formula; symmetry; system; theory; remark; net spin moment [μ_B/atom]
DyYV2O8; I-4m2; -; HSE06; -; 0.42
Ag2FeSnS4; Fmm2; -; vdW-DF-C09; -; 0.00
HgMnSeTe; P3m1; -; r2SCAN; not the ground state; 1.25
CoTiNi2N; P4/mmm; on the lattice of CoPtNi2N; HSE06; doubtful; 0.12
LaCo2Ga2B; P4/mmm; -; r2SCAN+SOC; -; 0.29
LiMn3S4F2; P-3m1; +1% uniaxial strain along [11-20]; r2SCAN+rVV10; -; 1.20
TaVMoS6; P3m1; -; mBEEF; -; 0.11
HfMnPdRh; F-43m; -; LDA; -; 0.98
Fe2Al; I4/mcm; -; r2SCAN+rVV10; -; 1.64
AgMn2InTe4; I-42m; +0.75% biaxial strain in the (001) plane; LDA; -; 0.00
CuV2O6; P-1; -; TPSSh; -; 0.11
Fe2Rh6Al3Ga; I4mm; -; r2SCAN; -; 0.73
CrCu3As2; P-4m2; -; MS-B86bl; -; 0.36
RbVF3; Pm-3m; -; MS-PBEl; -; 0.00
VS2; R-3m; -; HSE06+D3(BJ); -; 0.33
Fe3GaAl2; P4/mmm; -3.6% biaxial strain in the (001) plane; AM05; -; 0.35